First-principles data

formula, space group, case, method, remark, result
tetragonal Cd1 Cu2 Se4 Si1, "I-42m, no. 121", -, PET-OMat-S+D3(BJ) (machine-learned potential), -, lowest zone-centre optic mode frequency (negative when imaginary) 33.95 cm⁻¹; lattice thermal conductivity (κ_xx + κ_yy + κ_zz)/3 at 300 K 2.264 W m-1 K-1; phonon thermal conductivity κ_ph in the plane normal to c at 300 K 2.432 W m-1 K-1; lattice contribution to the c-axis thermal conductivity at 300 K 1.929 W m-1 K-1; average κ_L at 300 K (isotopically pure) 2.280 W m-1 K-1
cubic Co1 Cr1 Fe4, "F-43m, no. 216", in the unit cell of CrFe₄Pd, PET-OMat-S (machine-learned potential), -, lowest zone-centre optic mode frequency (negative when imaginary) 79.56 cm⁻¹
thortveitite-type In2Ge2O7, C2/m, -, PBEsol, doubtful: the result may have an error that comes from the set-up or the analysis, lowest zone-centre optic mode frequency (negative when imaginary) -65.98 cm⁻¹
cubic Br1 Cl3 Li4, "Pm-3m, no. 221", (001) plane strained biaxially by -1.2%, HSE06, -, lowest zone-centre optic mode frequency (negative when imaginary) 70.09 cm⁻¹
In2ZrF6, P-3m1, -, optB88-vdW, -, lowest zone-centre optic mode frequency (negative when imaginary) 35.62 cm⁻¹
HfWTi2C4, Pmmm, -, PBEsol, -, lowest zone-centre optic mode frequency (negative when imaginary) 121.9 cm⁻¹
orthorhombic Al1 Sc3 Si2, "Immm, no. 71", +1.12% [100]/[010] shear strain, SevenNet-0 (machine-learned potential), -, lowest zone-centre optic mode frequency (negative when imaginary) 104.2 cm⁻¹
tetragonal VO (vanadium monoxide), "P4/nmm, no. 129", +0.75% [100]/[001] shear strain, r2SCAN, -, lowest zone-centre optic mode frequency (negative when imaginary) 117.6 cm⁻¹